LDA gives La3Sc [#221] a bulk modulus B of 38 GPa.
PBE0@PBE predicts that a (0001) slab of GaInO3 [#148] (4.7 Å thin film) has an EA of 3.27 eV.
HSE06@PBE predicts that a freestanding sheet of In3GaSe4 [#8] (layer number N = 1) (remark: doubtful) has an ionisation energy of 6.45 eV.
LDA predicts that a (001) slab of titanium dioxide (TiO2) [#62] (18.1 Å thin film) (remark: doubtful: it includes the strain energy of another functional's geometry) has a specific surface energy of 1.06 J m⁻². In experiments on TiO2 (rutile, P42/mnm), the mean surface energy is 2.2 J/m² (anhydrous surface).
r2SCAN+rVV10 gives V substituting for Nb in NbSi3C4 [P3m1] (1 in 4) a near-Fermi-level density of states (DOS, window half-width ≈ 0.4 eV) of 0.189 states/eV per atom, a spin polarisation near the Fermi level of 12.17 %, a total spin moment per cell of 2.686 μB and a max. atomic spin moment ms of 1.149 μB.
PBEsol predicts that a (11-20) slab of PbSnSe2 [#166] (4.3 Å thin film) has a mean nearest-neighbor separation of 2.758 Å, a film thickness measured between the outermost atomic centers of 2.018 Å and a separation of the closest pair of atoms of 2.732 Å.
PET-MAD-S 1.6 (machine-learned potential) gives P substituting for Si (site 4 of 13) in Ge3Si13 [P1] (1 in 26) a ΔE_sub of 0.12 eV.
HSE06@PBE predicts that a neutral C vacancy (site 1 of 3) in 6H-SiC [P63mc] (48-atom cell) has a calculated width of the largest electronic gap close to EF of 1.411 eV and a calculated energy separation between the highest filled and lowest empty states of 0.438 eV. Measurements on undoped SiC (6H, P63mc) find a band gap of 3.0 eV (indirect).
HSE06@PBE predicts that a freestanding sheet of silicon phosphide (SiP) [#12] (layer number N = 1) has an EA of 3.58 eV.
PBE gives Ag2PdSn [#59] a near-Fermi-level density of states (DOS, window half-width ≈ 0.2 eV) of 0.323 states/eV per atom.
PBE gives AlInCO [#156] (remark: doubtful: it includes the strain energy of another functional's geometry) an E_mix (ref. In2CO and Al2CO, both P3m1) of 227.1 meV per atom.
PBE gives a (010) slab of TaTiO4 [#65] (13.6 Å thin film) a specific surface energy of 0.41 J m⁻².